DFT results

crystal & space group & system & functional & valence band maximum below the vacuum level [eV] \\
\hline
monoclinic AgGaOS & P2$_1$/c & (001)-oriented surface, 5.8 Å thick film & DFT-HSE06 & 6.75 \\